First-principles data

Formula & System & Method & Remark & Result \\
\hline
clean Si(001)-2×1 & reaction SiH2Cl2(g) → SiHCl2* + H* (dissociative adsorption; SiHCl2 goes to the As atom and H to the Si atom) at the two atoms of one dimer (bare Si and bare As), 2.36 nm² cell & transition-state theory on HSE06-D3(BJ)//r²SCAN+rVV10 & r2SCAN+rVV10 missed its lab check on barriers; its electronic state is in doubt & log10 r (r in s⁻¹ per free site), from the gas phase at 1 Torr and 400 °C -0.4; log10 r (r in s⁻¹ per free site), from the gas phase at 1 Torr and 600 °C 0.1; log10 r (r in s⁻¹ per free site), from the gas phase at 1 Torr and 800 °C 0.4; log10 r (r in s⁻¹ per free site), from the gas phase at 1 Torr and 1000 °C 0.7; log10[k(400 °C)/s⁻¹], starting from the adsorbed state 5.8; log10[k(600 °C)/s⁻¹], starting from the adsorbed state 7.1 \\
gas-phase dissociative ionization e⁻ + Mo(PMe3)2 → Mo(PMe3) + PMe3⁺ + 2 e⁻ & - & PBE0-D3(BJ)//ωB97X-D3(BJ) & not checked against measurements; a ground state's spin is unsure & 0 K thermochemical threshold energy 8.45 eV \\
an extra Cu atom in organosilicate glass (SiCOH) with two methyl groups to three Si & charge -1, mean over cells' lowest sites & r²SCAN & this method missed its lab check; the glass is a bond-switching model & nearest-neighbour distance from Cu 1.51 angstrom \\
CH$_3$N(CH$_3$)CH$_2$CH adsorbed on the Si-terminated CoSi$_2$(111) surface & - & optB88-vdW//rev-vdW-DF2 & the same calculation in rev-vdW-DF2 missed its lab check & formation energy E$_f$ with respect to gaseous CH$_4$, NH$_3$ and H$_2$ 2.58 eV \\
SiH$_2$ adsorbed on Ir(111)-(2×2)-O with 0.25 ML O in fcc hollows & molecular adsorption, coverage 0.98 nm⁻² & r²SCAN+rVV10 & not checked against measurements; at best metastable, as a reacted form is lower in r2SCAN+rVV10; a bond of the surface opens & adsorption energy (negative if bound) -4.68 eV \\
diamond cubic silicon & As-vacancy complex (AsSi–VSi), energetically preferred configuration in each charge state & DD-r²SCAN & - & relaxation volume ΔV$_{rel}$ of the 0 charge state -13.8 Å^3; minimum dE_f/dε over defect orientations for biaxial tensile strain in the (001) plane, charge state 0 53 meV/%; max. slope of formation energy vs. (001) biaxial tensile strain across orientational variants of the defect, charge 0 219 meV/%; strain derivative of the defect formation energy for uniaxial stress along [110] (tensile strain positive), charge state 0, minimum over defect orientations -4 meV/%; strain sensitivity of the defect formation energy under [110] uniaxial tensile stress, signed maximum over orientations (q = 0) 209 meV/% \\
AlMe3 adsorbed on aminated monoclinic HfO2(001), with 3.8 bridging NH2 and 3.8 bridging OH per nm² & molecular adsorption, coverage 0.95 nm⁻² & r²SCAN+rVV10 & the surface is metastable, as it has a lower form & shortest adsorbate–surface Al–O distance 1.89 angstrom; largest adsorption-induced change in Al-C bond length 0.055 angstrom; largest adsorption-induced change in C-H bond length 0.014 angstrom \\
the gas-phase dissociative ionization e⁻ + TaCl2(NMe2) → TaCl(NMe2)⁺ + Cl + 2 e⁻ & - & B2GP-PLYP-D3(BJ)//ωB97X-D3(BJ) & not checked against measurements; a ground state's spin is unsure & 0 K thermochemical threshold energy 11.44 eV \\
H_i in a-In-Ga-Zn-O (In:Ga:Zn = 5:1:3) & model 1 (168 atoms/cell), Fermi level at E$_C$, reservoir ½H$_2$ & HSE06 (relaxed in HSE06) & a learned potential made the glass; not checked against measurements & formation energy of the most favorable site in the +1 charge state -1.30 eV; minimum formation energy across sites in the -1 charge state, excluding non-hydride configurations at -1 0.53 eV; formation energy E$_f$ at the most favorable site for OH with two neighboring trapped electrons at charge -1 0.51 eV \\
wurtzite AlN doped with 25% Sc on the cation sites & (0001) film, equibiaxial strain +1%, one SQS realization, cell contents Al$_{36}$Sc$_{12}$N$_{48}$ & r²SCAN+rVV10 & the same calculation in HSE06 missed its lab check & theoretical band gap (counting any defect levels) 3.71 eV \\
hexane adsorbed on hydroxylated α-Al2O3(0001), with 15.3 bridging OH per nm² & coverage 0.73 per nm², intact & ωB97M-V//r²SCAN+rVV10 & not checked against measurements & adsorption energy (negative if bound) -0.66 eV \\
the aqueous oxidation of the Si-Si bond of SiH3-SiH3 (a cluster model of silicon) by HO2⁻ & 3 further explicit waters, etchant at 1 mol/L, multistep oxidation & ωB97M-V/SMD//B3LYP-D4 & this method missed its lab check & largest free energy barrier at 25 °C measured from the reactants or any preceding minimum 50.9 kJ mol⁻¹; per-bond log10 TST rate (rate in s⁻¹) for 1 M etchant at T = 25 °C 3.9; log_10 of the second-order transition-state theory rate constant per bond in M⁻¹ s⁻¹ (25 °C, dilute limit) 3.9 \\
InGaZnO$_4$ (amorphous, low density, 5.24 g/cm³) & O atom (bonded to 2 In and 1 Zn; 3.59 Å from the defect) at an O vacancy holding one H (charge -1; as H on metal; the missing O was bonded to 2 In and 2 Zn; nearest metals In at 1.7 Å, Zn at 1.8 Å, In at 2.1 Å, Zn at 2.3 Å and Ga at 3.4 Å) & LAK on r²SCAN geometries & such values missed their lab check; a learned potential made the glass; it may ionize in a larger cell; metals trap two of the electrons, and in HSE06 such forms are almost never as stable as charge +1 & ¹⁷O QCC (C_Q) 4.30 MHz \\
HF adsorbed on bare GaN(10-10) & coverage 1.01 per nm², reacted: split into F (on Ga) and H (on N), 1 F-H bond opened & r²SCAN+rVV10 & - & Bader net charge of the original adsorbate -0.38 e; vacuum level shift upon adsorption 0.45 eV \\
bare (101) surface of anatase TiO$_2$ & reaction HfCl3* → HfCl2* + Cl* (further dissociation; following HfCl4 → HfCl3* + Cl*; the grafted Hf is bonded to three O of the surface), 1.16 nm² surface cell & rev-vdW-DF2//r²SCAN+rVV10 & not checked against measurements & energy change of the reaction 0.09 eV; reaction energy to the product, at the best site found -0.13 eV \\
interstitial Cl in amorphous In-Zn oxide (In:Zn = 1:2) & at a site where it rests at charge -1 as a chloride ion, with Cl bonded to Zn at 2.30 Å, Zn at 2.43 Å, Zn at 2.46 Å, In at 2.92 Å, Fermi level at the conduction band minimum, against ½Cl2 & HISS & a learned potential made the glass; not checked against measurements; one site in one model; includes a lasting rearrangement of the glass & formation energy of the defect in the -1 charge state -1.15 eV \\